Simulation summary

When PdNi2Sn (P4/mmm) is calculated with SCAN+rVV10, the formation energy is -0.22 eV/atom. When ZrRhNiZn (F-43m) is calculated with HSE06 (remark: doubtful: the cell is unstable against strain in DFT), the elastic constant C11 is 110.4 GPa, the elastic constant C12 is 197.2 GPa and the elastic constant C44 is 65.58 GPa. We ran HSE06 on Ni5InP (P4/mmm, tetragonal) and found that its density of states within about 0.2 eV of the Fermi level is 0.149 states/eV per atom. When Ta5W3 (P4/mmm) is calculated with PBEsol, the volume is 16.8 Å³/atom.